Calculated properties

- ZrIr2Ni in P4/mmm: r2SCAN theoretical bandgap 0.00 eV
- CaSnTe2 in P4/mmm, tetragonal: LDA (remark: doubtful: the gap is so narrow that the bands may be inverted) hole effective mass (harmonic mean over directions) 0.034 mₑ
- Ga3BP4 in P-4m2, tetragonal: HSE06 theoretical bandgap 1.35 eV
- Ag2HgGeS2Te2 in C2, monoclinic: PBEsol V/N 26.2 Å^3/atom
- Zn2SeTe in P3m1: HSE06 theoretical min. direct gap 1.447 eV, hole effective mass (harmonic mean over directions) 0.325 mₑ [experiment: ZnSe0.5Te0.5 (alloy, F-43m): band gap = 2.12 eV]
- HfZrPtTe6 in Cm, monoclinic: HSE06 theoretical bandgap 0.40 eV
- ordered Mg0.375Cd0.375Zn0.25O in P4mm, tetragonal: MACE-MPA-0 (machine-learned potential) (remark: without LO-TO splitting) highest-frequency Γ mode without LO–TO splitting 554 cm-1
- Cs2PbSe2O8 in R-3m, rhombohedral: MACE-MPA-0 (machine-learned potential) G_VRH 5.61 GPa, aggregate Young's modulus Y (VRH) 15.31 GPa, elastic tensor component C11 42.72 GPa, elastic tensor component C12 26.19 GPa, elastic tensor component C13 8.92 GPa, elastic tensor component C33 18.89 GPa
- YTiIrZn in F-43m, cubic: HSE06 E_f -0.46 eV per atom
- CsRb2NbSe3Te in Cm: HISS V/N 40.2 Å^3/atom
- MnNi7 in Fm-3m, cubic, biaxial ε∥ = -2.25%, (001) plane: r2SCAN min. optical phonon freq. at Γ (imag. as negative) 132.9 cm-1
- VPd3 in Pm-3m, cubic, [111] axis strained by +2.25%, remaining dimensions unchanged: PET-OMat-S (machine-learned potential) (remark: not the ground state) min. optical phonon freq. at Γ (imag. as negative) 117.4 cm-1